Calculated properties

[DFT (r2SCAN)] defect chalcopyrite ZnAl2Se4: stiffness coefficient c11 = 66.1 GPa, stiffness coefficient c12 = 31.0 GPa, stiffness coefficient c13 = 35.2 GPa, stiffness coefficient c33 = 70.3 GPa, stiffness coefficient c44 = 38.9 GPa, stiffness coefficient c66 = 37.4 GPa
[DFT (r2SCAN)] double perovskite Ca2InNbO6: me* (14° from [001]) = 0.82 mₑ, electron effective mass along b = 0.97 mₑ, electron effective mass at 14° from the normal to the bc plane = 1.6 mₑ